rev-vdW-DF2 predicts that an ordered monolayer of the phosphonic acid C6H2F5O3P (R-PO(OH)2 → RPO3H* + ½ H2, R = pentafluorophenyl) on bare Ir(111) surface (2.62 molecules per nm², 1 per cell) (remark: not checked against measurements) has a substrate work function before coating of 5.78 eV.